First-principles data

Calculations on the (100) surface plane of Ga1 In1 N2 [Pmn2_1] (5.0 Å thick film) with HSE06@PBE yield an electron affinity of 4.51 eV.